DFT results

compound	symmetry	system	theory	remark	result	expt.
H₄Na₂NiO₁₀Se₂	#2	-	r2SCAN0	-	maximum spin magnetic moment on a single atom 1.795 Bohr magnetons	-
AgCr₂CuSe₄	#8	-	DFT (r2SCAN)	-	maximum spin magnetic moment on a single atom 3.108 Bohr magnetons	-
F₂HfMoN₂	#115	constrained to the HfZrN₂F₂ lattice	hybrid DFT (HSE06)	-	maximum spin magnetic moment on a single atom 1.821 Bohr magnetons	-
CdMnO₆Ti₂	#148	R3̄ chemical order, 0% hetero-pairs	PBE+rVV10L+U	not the ground state	maximum spin magnetic moment on a single atom 4.582 Bohr magnetons	-
La2RuAlO6	P4/mmm	-	HSE03	-	maximum spin magnetic moment on a single atom 0.764 Bohr magnetons	-
Fe₄In₂LaNi₅	#127	-	DFT (PBE)	-	maximum spin magnetic moment on a single atom 2.470 Bohr magnetons	-
Sn2FeNbO6	Amm2	-	DFT (PBE)	-	maximum spin magnetic moment on a single atom 3.917 Bohr magnetons	-
MoNb₃O₈	#65	-	HSEsol	-	maximum spin magnetic moment on a single atom 2.221 Bohr magnetons	-
CdEu₄Ir	#216	-	PBE+U	-	maximum spin magnetic moment on a single atom 6.810 Bohr magnetons	-
FMnO₅ScSr₂	#47	-	HSEsol	not the ground state	maximum spin magnetic moment on a single atom 2.580 Bohr magnetons	-
Br₃La₃Mn	#221	alternating spin-up and spin-down (111) planes	DFT (PBE)	-	maximum spin magnetic moment on a single atom 3.159 Bohr magnetons; energy relative to the FM-initialized state -159.7 meV per Mn atom	-
CdCl2-type cobaltous chloride	-	-	hybrid DFT (HSE06)	-	maximum spin magnetic moment on a single atom 2.689 Bohr magnetons	ordered moment = 3.1 μB (rhombohedral, for Co, neutron diffraction)
Gd₂NiP₂Pt	#26	-	PBE+U	-	maximum spin magnetic moment on a single atom 6.920 Bohr magnetons	-
F₄HgV	#109	-	DFT (r2SCAN)	-	maximum spin magnetic moment on a single atom 1.930 Bohr magnetons	-
Fe₁₀Si₁₀Y₉	#71	-	DFT (PBE)	-	maximum spin magnetic moment on a single atom 2.150 Bohr magnetons	-
Cu₂O₈V₃Zn	#12	-	PBE+U	-	maximum spin magnetic moment on a single atom 1.350 Bohr magnetons	-